Calculated properties

NbSi in P213
functional: DFT-LDA
remark: doubtful: it includes the strain energy of another functional's geometry
energy relative to the Cmcm structure: 106.9 meV/atom